Simulation summary

transition-state theory on rev-vdW-DF2//r²SCAN+rVV10 gives the reaction [C6H6O3P]* + HfCl4 → Cl* + [C6H6O3P]HfCl3* at a full inhibitor layer of phenylphosphonic acid (bound by PhPO3H2 + OH* → PC6H5O3* + H* + H2O; 3.3 per nm²) on amorphous HfO<sub>2</sub> with 6.7 OH/nm² (surface cell area 1.19 nm², p = 10 Pa) (remark: not checked against measurements; from a constrained structure, not a true saddle; one patch of a glass that a learned potential made; the top may be a constrained point on the way into the layer; the top of the way in, as none of the reaction's own was located; with estimated vibrations) a Arrhenius activation energy of the reaction from the adsorbed state (250 °C) of 0.58 eV, a log10 of the rate constant of the reaction from the adsorbed state in s⁻¹ (250 °C) of 7.8 and a log10 of the forward rate per site in s⁻¹, ignoring the reverse reaction (250 °C) of 1.3. r²SCAN+rVV10 gives the reaction Y(MeCp)3 → Y(MeCp)2* + MeCp* (Y(MeCp)3 = tris(methylcyclopentadienyl)yttrium) on bare TiN(100) (1.16 nm² cell) (remark: crowded by its periodic images) a Y-C distance at the transition state (a bond that the reaction breaks, shortest of 5) of 3.11 Å, a Y-C distance at the transition state (a bond that the reaction breaks, longest of 5) of 5.12 Å and a lower bound on the transition state's imaginary frequency of 31 cm-1.